Calculated properties

We ran RPBE against the same mixture relaxed again on InMnHf2 in P4/mmm (compare: mixture) and found that its energy in RPBE above the mixture of its competing phases is 25 meV per atom. When Cu2BaS2 in I41/amd (light: 405, lifetime: 1, gap: HSE06, bands: semilocal) is calculated with a photovoltaic cell's simulation (drift-diffusion, with HSE06's gap and AMSET on r2SCAN's bands), the cell efficiency under the laser at 405 nm is 58.5 % and the open-circuit voltage under the laser at 405 nm is 2.19 V. We ran r2SCAN+U on Mo2La5O12 in C2 and found that its bulk modulus is 136 GPa. When the (11-26) surface of CuSnCl3 in R-3c is calculated with r2SCAN+rVV10, the surface energy is 0.2 J/m2.